Simulation summary

(111) face of bare copper, ordered monolayer of the phosphonic acid C6H2F5O3P (R-PO(OH)2 → RPO3H* + ½ H2, R = pentafluorophenyl), coverage 2.6 molecules nm⁻², 1 per surface cell by BEEF-vdW on rev-vdW-DF2 geometries (remark: this kind of calculation missed its lab check; such changes were mostly too negative) -> work-function modification Δϕ due to the coating 0.01 eV
(110) face of bare molybdenum, ordered monolayer of the alkyne C6H10 (R-C≡CH → RCC* + ½ H2, R = butyl), coverage 4.09 molecules nm⁻², 2 per surface cell by optB88-vdW on rev-vdW-DF2 geometries (remark: this kind of calculation missed its lab check; such changes were mostly too negative; noisy by about 0.05 eV) -> work-function modification Δϕ due to the coating -0.84 eV
(110) face of bare tungsten, ordered monolayer of the thiol C6H6S (R-SH → RS* + ½ H2, R = phenyl), coverage 3.54 molecules nm⁻², 1 per surface cell by r2SCAN+rVV10 on rev-vdW-DF2 geometries (remark: this kind of calculation missed its lab check; such changes were mostly too negative) -> work-function modification Δϕ due to the coating -1.52 eV
(0001) face of bare cobalt, ordered monolayer of the phosphonic acid C12H27O3P (R-PO(OH)2 → RPO3H* + ½ H2, R = dodecyl), coverage 4.76 molecules nm⁻², 1 per surface cell by optB88-vdW on rev-vdW-DF2 geometries (remark: this kind of calculation missed its lab check; such changes were mostly too negative; noisy by about 0.05 eV) -> work-function modification Δϕ due to the coating -1.55 eV